Simulation summary

Calculations on chalcopyrite InGaP2 (gap: HSE06, wavelength: 589, thickness: 500) with an independent-particle absorption spectrum (r2SCAN+rVV10, shifted to HSE06's gap) yield a theoretical height of the onset of absorption above the band gap of 0.05 eV, a refractive index at 589 nm of 3.44 and a birefringence at 589 nm of 0.034.